r²SCAN predicts that the interface between Hf2Si and SiGe(001) has an interface energy of 1.13 J/m².
r²SCAN gives the interface between α-FeSi2 and Si(001), with Al segregation an interface energy of 1.11 J/m².
r²SCAN predicts that the interface between LaGa2 and GaSb(110) has an interface energy of 0.48 J/m².
r²SCAN gives the interface between PdSn3 and AlGaSb2(001) an interface energy of 0.34 J/m².